Compound & Symmetry & System & Theory & Result \\
\hline
NiCu$_{5}$ & Amm2 & (010) slab, 7.5 Å film & DFT-r2SCAN & γ$_{surf}$ 1.95 J m⁻² \\
Mg$_{2}$CuGa$_{8}$ & Cmmm & Si dopant on a Ga site (Si$_{Ga}$) (site 1 of 3), 1 in 24 & N12 & mean density of states in a window of roughly ±0.4 eV centred on E$_{F}$ 0.369 states/eV per atom \\